Simulation summary

Formula & Space group & Functional & Colour CIELAB (L*) & Colour CIELAB (a*) & Colour CIELAB (b*) & Colour CIELAB (C*) \\
\hline
Mg$_{14}$GaSn & P4/mmm, no. 123 & r²SCAN & 94 & 0.00 & 0.00 & 0.00 \\
molybdenum diboride (MoB$_2$) & P6$_3$/mmc, no. 194 & r²SCAN & 73 & 4 & 1 & 4 \\